[r2SCAN+rVV10] Ge4STe3 (space group Pm): E_form = -0.07 eV/atom
[MACE-MPA-0 (machine-learned potential)] Mg₃ZnO₄ (space group R3̄m), neutral V_Mg (site 1 of 2), supercell size: 32 atoms, reference: pure elements: E_form = 6.42 eV